DFT results

* InAgAu (P4/nmm): DFT-LDA (remark: doubtful: it includes the strain energy of another functional's geometry) E_form -0.08 eV/atom